r2SCAN+rVV10 run on Zr2LiTe3 [P63/mmc], (0001) facet finished: electron work function = 2.72 eV
r2SCAN+rVV10 run on half-Heusler FeNbSb, (110) facet, treated as non-magnetic finished: electron work function = 4.20 eV
DFT-r2SCAN run on Sn3Ni13Te2 [I4/mmm], (001) facet, treated as non-magnetic finished: electron work function = 4.25 eV
DFT-PBE run on CeN [Fm-3m], (100) surface finished: electron work function = 1.78 eV
DFT-r2SCAN run on Ca3Cu2Si2 [Immm], (001) surface finished: electron work function = 2.96 eV
DFT-PBE run on IrBe [Cmcm], (010) surface finished: electron work function = 5.00 eV
DFT-r2SCAN run on AuPtMg [Cmmm], (311) facet finished: electron work function = 4.64 eV
DFT-r2SCAN run on IrOs [Pmma], (011) facet finished: electron work function = 5.34 eV
DFT-r2SCAN run on W5Si3 [I4/mcm], (101) surface finished: electron work function = 4.68 eV
DFT-r2SCAN run on NiB [Cmcm], (010) surface, no spin finished: electron work function = 5.07 eV
DFT-r2SCAN run on AgS [Fm-3m], (100) surface finished: electron work function = 5.52 eV
DFT-r2SCAN run on Lu5Ir3 [P63/mcm], (10-12) surface finished: electron work function = 3.35 eV
DFT-r2SCAN run on NiZr2 [I4/mmm], (110) facet, treated as non-magnetic finished: electron work function = 3.58 eV
DFT-r2SCAN run on Rh3Y2Li [R-3m], (11-20) facet finished: electron work function = 3.68 eV
DFT-r2SCAN run on W3Ta5ZrAc [P4/nmm], (001) facet finished: electron work function = 3.03 eV
DFT-PBE run on CeRh2In [Fm-3m], (110) surface finished: electron work function = 3.34 eV